Computed values

* low-density non-crystalline InGaZnO4 (mass density 4.75 g/cm³), O atom (bonded to 2 Ga and 1 Zn at 1.86 to 1.95 Å), pristine, quenched model 6: r²SCAN with semicore states (remark: such values missed their lab check; a learned potential made the glass) oxygen-17 quadrupolar coupling C_Q 5.76 MHz